Within r2SCAN+rVV10, NbOCl3 [P42/mnm] is found to have an effective mass of electrons in the (001) plane of 11 m_0 and an electron m* (∥ c) of 0.45 m_0.